Simulation summary

| Compound | System | Method | Remark | SOC-induced change in E_VBM − E_F (undoped host, rigid-band approximation, same hole concentration) [eV] |
|---|---|---|---|---|
| Be-substituted GaAlAs2 (P-4m2, 3.12% of Al atoms replaced, dopant density 3.4×10²⁰ cm⁻³) | ordered alloy, periodic array of neutral dopants, at the undoped r2SCAN lattice | r2SCAN | not checked against measurements | 0.074 |